formula & symmetry & system & theory & work function [eV] \\
\hline
Sc2RuNi & P4/mmm & (110) surface, 9.0 Å film & DFT (PBEsol) & 4.0 \\
VGa$_2$Al$_8$ & P-1 & (001)-oriented surface, slab thickness = 6.9 Å & r2SCAN meta-GGA & 4.5 \\